DFT results

Q: What does PET-OMat-S (machine-learned potential) give for Ru2Co2Cu3Al7 [No. 99]?
A: The average volume per atom is 12.9 Å³ per atom.